Na3Ni2SbO6 (space group C2/m) by r2SCAN+U => density 5.17 g/cm³, energy above competing phases -49 meV/atom